{"compound": "monoclinic HfGeAs2Te6", "space_group": "Cm", "method": "r2SCAN+rVV10", "net spin moment [Bohr magnetons per atom]": 0.00}
{"compound": "InIO4", "space_group": "Cmcm", "method": "r2SCAN+rVV10", "K_0 [GPa]": 109}
{"compound": "hexagonal LiCl (lithium chloride)", "space_group": "P63/mmc", "method": "DFT (r2SCAN)", "inverse absorption coefficient α⁻¹ at 30.4 nm from time-dependent density functional theory [nm]": 351.3, "inverse absorption coefficient α⁻¹ at 58.4 nm from time-dependent density functional theory [nm]": 12.1, "reflectance at a wavelength of 30.4 nm from time-dependent density functional theory [%]": 0.27, "reflectance at a wavelength of 58.4 nm from time-dependent density functional theory [%]": 8.4, "α⁻¹(30.4 nm)/α⁻¹(58.4 nm)": 29.1}
{"compound": "orthorhombic PrScO3 (praseodymium scandate)", "space_group": "Pnma", "method": "DFT (r2SCAN)", "ε_∞": 4.56, "lowest optic-mode frequency ω_opt,min [cm^-1]": 93, "highest Γ-point phonon frequency including LO–TO splitting [cm^-1]": 670, "greatest of the three principal refractive indices": 2.16, "largest principal value of Z*(Sc) [e]": 4.14}
{"compound": "cubic TlKF2", "space_group": "Fm-3m", "method": "hybrid DFT (HSE06)", "calculated minimum direct band gap [eV]": 6.02}
{"compound": "Mg2Ir5ZnB2", "space_group": "P4/mbm", "method": "a learned potential, quasi-harmonic to first order, on a structure that the potential relaxed and DFT didn't", "direction-averaged linear CTE at 300 K (MLIP) [×10⁻⁶ K⁻¹]": 8.3, "average linear CTE (300–1000 K, MLIP) [×10⁻⁶ K⁻¹]": 9.0, "Grüneisen γ (300 K, ML potential)": 1.95, "α_V K_T (300 K, ML potential) [MPa/K]": 5.49, "linear thermal expansion coefficient along the a axis at 300 K from a machine-learning potential [×10⁻⁶ K⁻¹]": 8.7, "MLIP-predicted axial thermal expansion coefficient α_b at 300 K [×10⁻⁶ K⁻¹]": 8.7}
{"compound": "cubic Ir3TiB", "space_group": "Pm-3m", "method": "DFT (r2SCAN)", "remark": "the magnetic order is undecided", "maximum local magnetic moment [Bohr magnetons]": 0.34, "saturation magnetisation μ_0M_s [T]": 0.00, "magnitude of the spin polarisation P at the Fermi energy [%]": 0.0, "energy by which FM order is favored over the best competing order [meV per magnetic atom]": -2}
{"compound": "trigonal BePdSi3", "space_group": "P3m1", "method": "a learned potential, harmonic, on a structure that the potential relaxed and DFT didn't", "wavenumber of the lowest-lying q = 0 optical phonon computed with an ML potential (negative for an unstable mode) [cm^-1]": 49, "highest Γ-point phonon frequency without LO-TO splitting (machine-learning potential) [cm^-1]": 539, "minimum phonon frequency over cell-doubling q-points with a machine-learned interatomic potential (negative values denote imaginary frequencies) [cm^-1]": -23, "most negative phonon frequency (MLIP, 0 if no imaginary modes) [cm^-1]": -23, "maximum phonon frequency (machine-learning potential) [cm^-1]": 552}
{"compound": "monoclinic NaTiO5P", "space_group": "P21/c", "method": "r2SCAN+rVV10", "ΔH_f [eV per atom]": -2.85}
{"compound": "monoclinic Pb2TlS2Br", "space_group": "C2/m", "method": "r2SCAN, of the electrons alone", "refractive index anisotropy (Δn)": 0.215, "optical index n": 2.903}
{"compound": "orthorhombic HfCuLiSe3", "space_group": "Cmc21", "method": "DFT (PBE)", "ΔH_f [eV per atom]": -1.01}
{"compound": "rhombohedral Na3K7Cl10", "space_group": "R-3m", "method": "DFT (r2SCAN)", "ρ [g/cm³]": 2.05, "formation energy ΔE_cp relative to the most competing phases [meV per atom]": 16, "E_coh per atom [eV per atom]": 3.29, "measured": "Na0.3K0.7Cl (alloy, Fm-3m): density = 2.0117 g/cm³ (directly measured bulk density, includes Schottky defects)"}
{"compound": "monoclinic BaP2", "space_group": "P21/c", "method": "r2SCAN+rVV10", "net spin moment [Bohr magnetons per atom]": 0.00}
{"compound": "orthorhombic MoNaO3F", "space_group": "Pnma", "method": "hybrid DFT (HSE06)", "V/N [Å3/atom]": 13.9}
{"compound": "ilmenite-type ZnSiO3", "space_group": "R-3", "method": "hybrid DFT (HSE06)", "calculated minimum direct band gap [eV]": 6.15, "ρ [g/cm³]": 5.23, "formation energy ΔE_cp relative to the most competing phases [meV per atom]": 142, "measured": "density = 5.253 g/cm³ (ilmenite, X-ray density, powder X-ray diffraction)"}
{"compound": "rhombohedral Nb4BAs3", "space_group": "R3m", "method": "DFT (r2SCAN)", "net spin moment [Bohr magnetons per atom]": 0.00}
{"compound": "hexagonal Ga3PdIr2Ti3", "space_group": "P-62m", "method": "DFT (r2SCAN)", "electron-phonon resistivity at 300 K [μΩ cm]": 163.7}
{"compound": "monoclinic Au2AgRbTe2", "space_group": "C2/m", "method": "r2SCAN+rVV10", "remark": "without LO-TO splitting", "highest optical phonon frequency at Γ [cm^-1]": 212}
{"compound": "hexagonal Ir3Zr5S", "space_group": "P63/mcm", "method": "DFT (r2SCAN)", "V/N [Å3/atom]": 18.4}
{"compound": "PtAuPbBi", "space_group": "P3m1", "method": "phonons alone in r2SCAN, at 300 K", "electron λ_mfp (300 K, r2SCAN) [nm]": 7.3}
{"compound": "rhombohedral Al2CaAs2", "space_group": "R-3m", "method": "r2SCAN+rVV10", "DOS effective mass of electrons m_de [m_0]": 1.42, "electron effective mass in the lightest direction [m_0]": 0.25, "electron effective mass in the heaviest direction [m_0]": 1.50, "CB to CB+1 separation ΔE at the CBM k-point [eV]": 0.29, "density of states effective mass of holes m_dh [m_0]": 0.29, "effective hole mass m_h* along the direction of smallest mass [m_0]": 0.10}
{"compound": "Li2CuNbS4", "space_group": "P-42m", "method": "DFT (r2SCAN)", "ρ [g/cm³]": 2.46, "formation energy ΔE_cp relative to the most competing phases [meV per atom]": 30, "E_coh per atom [eV per atom]": 4.27}
{"compound": "rhombohedral VTiC", "space_group": "R3m", "method": "DFT (r2SCAN)", "maximum local magnetic moment [Bohr magnetons]": 0.39, "saturation magnetisation μ_0M_s [T]": 0.00, "magnitude of the spin polarisation P at the Fermi energy [%]": 0.0, "energy by which FM order is favored over the best competing order [meV per magnetic atom]": -13}
{"compound": "monoclinic SrAl4O7 (strontium dialuminate)", "space_group": "C2/c", "method": "r2SCAN+rVV10", "ρ [g/cm³]": 3.28, "formation energy ΔE_cp relative to the most competing phases [meV per atom]": 30, "E_coh per atom [eV per atom]": 6.42, "measured": "SrAl4O7 (β, orthorhombic, Cmme): density = 4.84 g/cm³ (single crystal, X-ray density, phase prepared at high pressure)"}
{"compound": "Nb5Se4", "space_group": "I4/m", "method": "DFT (r2SCAN)", "solar absorptivity of a planar surface [%]": 44, "T_vis (daylight, 200 nm thick film) [%]": 0.0, "spectral reflectance at 633 nm [%]": 53, "Q_LSP (−ε′/ε″) at 633 nm": 0.00, "polarization contrast in reflectance at 633 nm [points]": 7}
{"compound": "trigonal Mg2CaP2", "space_group": "P-3m1", "system": "start: r²SCAN", "method": "GW (G₀W₀@r2SCAN)", "calculated energy band gap [eV]": 2.62}
{"compound": "monoclinic RuTh3", "space_group": "C2/m", "method": "DFT (r2SCAN)", "solar absorptivity of a planar surface [%]": 29, "Q_LSP (−ε′/ε″) at 633 nm": 0.55, "spectral reflectance at 633 nm [%]": 70, "T_vis (daylight, 10 nm thick film) [%]": 17, "polarization contrast in reflectance at 633 nm [points]": 6, "second-largest principal plasma energy ħω_p as a fraction of the largest": 0.76}
{"compound": "LiAlCl4", "space_group": "I41/a", "method": "r2SCAN+rVV10", "ρ [g/cm³]": 2.01, "formation energy ΔE_cp relative to the most competing phases [meV per atom]": 7, "E_coh per atom [eV per atom]": 3.72}
{"compound": "rhombohedral Al7Pd2La3", "space_group": "R-3m", "method": "PBEsol with the coupling to phonons", "Sommerfeld constant γ [mJ/(mol K²)]": 20.26}
{"compound": "V2Cu3Ga8", "space_group": "I-43d", "method": "DFT (r2SCAN)", "net spin moment [Bohr magnetons per atom]": 0.00}
{"compound": "orthorhombic KGe5P7", "space_group": "Pmc21", "method": "r2SCAN, of the electrons alone, at long wavelengths", "refractive index anisotropy (Δn)": 0.942, "optical index n": 2.626}
{"compound": "orthorhombic Zr2RbF9", "space_group": "Pnma", "method": "hybrid DFT (HSE06)", "calculated energy band gap [eV]": 7.94}